DFT results

r2SCAN meta-GGA run on CoPt3Ni2Si3 (Imm2) finished: formation energy = -0.18 eV per atom
r2SCAN meta-GGA run on RhPtNiGa (F-43m), +1.5% biaxial strain in the (110) plane finished: mean atomic volume = 13.6 Å³ per atom
PET-OMat-S (machine-learned potential) run on Cd3 Ni6 Ta1 V2 (Cmmm, orthorhombic) (remark: without LO-TO splitting) finished: highest Γ-point phonon frequency = 257 cm⁻¹
DFT (PBEsol) run on Cd1 H4 K2 (I4/mmm, tetragonal) finished: static dielectric constant ε_0 = 13.6
r2SCAN meta-GGA run on Ca2 In1 La1 S4 (P2/m, monoclinic), -1.2% biaxial strain parallel to (001) finished: energy difference ΔE with respect to the unstrained lattice = 1.896 meV per atom, average in-plane stress (tensile positive) = -0.931 GPa
AM05 run on Bi2Ir2O7 (Fd-3m) finished: electronic density of states near the Fermi level (within about 0.4 eV) = 0.344 states/eV per atom
DFT (PBEsol) run on Mn3Si2Te6 (manganese silicon telluride) (P-31c, trigonal), under 1.5 GPa pressure (remark: not the ground state) finished: a-axis length = 6.908 Å, lattice constant c = 12.70 Å, mass density = 6.240 g/cm³, nearest-neighbor distance averaged over all atoms = 2.548 Å, shortest bond length from Mn to its first coordination sphere = 2.735 Å, maximum first-shell Mn–neighbour separation r_max = 2.825 Å; vs experimental value: Mn3Si2Te6 (hexagonal, P-31c) at ambient pressure: a = 7.02 Å
MS2 run on h-boron nitride (P6_3/mmc, hexagonal), (0001)-plane biaxial strain: -4.5%, cell clamped out of plane finished: m_e* = 0.55 mₑ